First-principles data

Q: What does rev-vdW-DF2//r²SCAN+rVV10 give for the reaction O-H* + Hf(NMe2)4 → O-Hf(NMe2)3* + HNMe2 (Hf(NMe2)4 = tetrakis(dimethylamido)hafnium) at a full inhibitor layer of benzenethiol (bound by PhSH + OH* → C6H5S* + H2O; 4.2 per nm²) on amorphous HfO2 surface bearing 6.7 OH groups per nm² (surface cell area 1.19 nm²) (remark: not checked against measurements; a surface atom is drawn up, over an unknown barrier; one patch of a glass that a learned potential made; other bonds change too)?
A: The energy of the separated products relative to the separated reactants is 0.93 eV.